Simulation summary

FeTi3Te6 [R-3] by DFT-r2SCAN → mean atoms-in-molecules (AIM) basin volume for Fe 13.0 Å^3, mean atoms-in-molecules (AIM) basin volume for Ti 11.3 Å^3, mean atoms-in-molecules (AIM) basin volume for Te 34.4 Å^3
Zr4Al3C6 [P6_3/mmc] by DFT-r2SCAN → real part ε1 of the complex permittivity for 633 nm light 11, imaginary part of the dielectric constant at a wavelength of 633 nm 6.2